Computed values

Compound  Symmetry  Functional  Mean Co–neighbor distance (10 nearest neighbors) [angstrom]  Mean Cu–neighbor distance (10 nearest neighbors) [angstrom]
monoclinic CoCu2Au3In6  P2/m  DFT-PBE  2.770  2.824
Co2CuAu3In6  P2/m  DFT-PBE  2.798  2.801